First-principles data

Calculations on Pb substituting for Ge in Cu2GeTe3 (space group Cm) (1 in 5) with r²SCAN yield an a-axis lattice constant of 7.361 Å, a cell parameter along the b axis of 12.76 Å, a unit cell dimension c of 4.313 Å, an average of the 4 shortest interatomic distances from the doping site of 2.924 Å and a relative change in volume per atom of 2.103 %.

With PET-MAD-S 1.6+D3(BJ) (machine-learned potential), we obtain for tetragonal ordered Cd0.8Zn0.2Se0.2Te0.8 (space group #119) a bulk modulus B of 43 GPa.

Calculations on a monoclinic Nb2Co7(001) slab (space group #12) (film 11.7 angstroms in thickness) with HSE yield a largest local magnetic moment (spin contribution) of 1.949 Bohr magnetons.

Calculations on a thin film exposing the (110) face of GdHg (approximately 13 Å thick, with Mn on the outermost Gd sites) with r²SCAN yield a magnetization M of 3.23 Bohr magnetons per atom.